β-Ga2O3 (C2/m, no. 12), H_i–Ca_Ga pair, C1-symmetric defect at the 6-fold Ga site, q = 0 by RPBE at r2SCAN's lattice => length of the H–O bond at the defect center in a supercell of 80 lattice sites with single-k-point sampling 1.020 Å, hydrogen–oxygen contact distance to the closest acceptor in front of the defect's H (supercell of 80 sites, single-k-point sampling) 1.542 Å
sapphire (Al2O3), H_i–Ca_Al pair, charge state +1, C1 symmetry by PBEsol at r2SCAN's lattice => H-O bond distance at the defect site 1.022 Å, H···O distance from the defect H atom to the nearest acceptor it points toward 1.667 Å
m-ZrO2, H_i–Y_Zr pair, charge state 0, C1 symmetry by RPBE at r2SCAN's lattice => H-O bond distance at the defect site 0.980 Å, H···O distance from the defect H atom to the nearest acceptor it points toward 1.952 Å